Computed values

LDA predicts that a neutral Se antisite on the Pb site (site 3 of 7) in Pb₇S₄Se₃ (P1, triclinic) (periodic cell with 28 atoms) (remark: doubtful) has a total magnetic moment per cell of 0.167 μ_B and a largest atomic spin magnetic moment of 0.094 μ_B.
r2SCAN gives the (1 0 0) facet of Nb₂Rh (I4/mcm, tetragonal) (9.3 Å thick) a surface energy per unit area of 2.5 J m⁻².
r2SCAN predicts that the (1 1 0) facet of Ca₂PtAu (P4/mmm, tetragonal) (5.0 Å thick) (remark: doubtful) has a density of states within about 0.2 eV of the Fermi energy of 0.373 states/eV per atom.
HSE06 predicts that the (112̄0) facet of CaCuSb (P6₃/mmc, hexagonal) (8.8 Å thick) (remark: doubtful: this k-mesh is coarse for a metal) has an electron affinity χ of 2.9 eV.